Computed values

- Ti-Li-Al compound TiLi2Al in #225: PET-OMat-S (machine-learned potential) formation energy 0.07 eV per atom